Crystal  Space group  System  Theory  Remark  Result
copper bismuth lead oxide (CuBi2PbO6)  R3  -  MACE-MPA-0 (machine-learned potential)  -  V/N 14.6 Å³/atom
Si2CP4  Aea2  applied [010]–[100] shear of +3.6%  DFT (r2SCAN)  -  ΔE vs. the undeformed cell 0.527 meV per atom; shear stress component 0.223 GPa
α-NbO2  I4_1/a  P = 1.5 GPa  hybrid DFT (HSE06)  -  relative volume change -0.560 %
tantalum nickel boride (TaNi2B4)  Immm  -  SevenNet-0 (machine-learned potential)  -  lowest optical phonon frequency at Γ (imaginary shown as negative) 67.89 cm-1
SO2  Aea2  P = 1.5 GPa  rev-vdW-DF2  -  me* 2.05 m₀
intermetallic UPdZn4  F-43m  -  DFT (PBEsol)  -  DOS near EF (about ±0.2 eV) 1.538 states/eV per atom; spin polarisation in the vicinity of the Fermi level 60.09 %; max. atomic spin moment ms 2.498 μ_B
Ti  Pm-3n  -  DFT (PBEsol)  -  DOS near EF (about ±0.2 eV) 2.410 states/eV per atom; spin polarisation in the vicinity of the Fermi level -13.95 %; max. atomic spin moment ms 0.229 μ_B
titanium niobium selenide (TiNb3Se8)  P-3m1  -  r²SCAN+D3(BJ)  -  V/N 21.9 Å³/atom
L12 TiAl3  Pm-3m  -0.75% biaxial strain in the (001) plane  EAM (force field)  -  ΔE vs. the undeformed cell 1.046 meV per atom; ⟨σ∥⟩ (tension positive) -1.371 GPa
intermetallic CoPtPdNi5  P4/mmm  +1% uniaxial deformation along [110], cell otherwise fixed  EAM (force field)  -  ΔE vs. the undeformed cell 0.986 meV per atom; stress along the uniaxial loading direction (positive for tension) 2.611 GPa
intermetallic Fe7Mn3  P3m1  -  optB88-vdW  -  DOS near EF (about ±0.2 eV) 1.251 states/eV per atom
intermetallic WCu8  I4/mmm  -  hybrid DFT (HSE06)  doubtful: it includes the strain energy of another functional's geometry  ΔHf 0.26 eV atom⁻¹